Calculated properties

| Formula | Functional | Result |
|---|---|---|
| SiSiSi on the (110) surface of molybdenum | rev-vdW-DF2 | shortest Si-Mo distance (adsorbate Si, surface Mo) 2.46 Å; d_Si–Si of the adsorbed species 2.43 Å |
| cyclo[CH(SiH)CHCHCHCH]* on Si-terminated hexagonal MoSi2(10-11) | rev-vdW-DF2 | shortest Si-Mo distance (adsorbate Si, surface Mo) 2.65 Å; shortest adsorbate-surface Si-Si bond length 2.71 Å; shortest C-Si distance (adsorbate C, surface Si) 1.93 Å; r(Si–H) within the adsorbate 1.52 Å; r(Si–C) within the adsorbate 1.95 Å; longest C-C bond length in the adsorbate 1.56 Å |